According to r²SCAN, vanadium substituting for Ga in luzonite-type AlGa3As4 (an ordered alloy) has an unpaired electron count at charge 0 of 2, an unpaired electron count at charge -1 of 3, an on-site magnetic moment of V in the 0 charge state, integrated over the PAW sphere of 1.95 μB and an on-site magnetic moment of V in the -1 charge state, integrated over the PAW sphere of 2.39 μB.
At the r²SCAN level, Cr substituting for Al in AlGa3P4 in P-43m (an ordered alloy) shows an unpaired electron count at charge +1 of 2, an unpaired electron count at charge 0 of 3, an unpaired electron count at charge -1 of 4, an unpaired electron count at charge -2 of 5, an on-site magnetic moment of Cr in the +1 charge state, integrated over the PAW sphere of 2.27 μB and an on-site magnetic moment of Cr in the 0 charge state, integrated over the PAW sphere of 2.72 μB.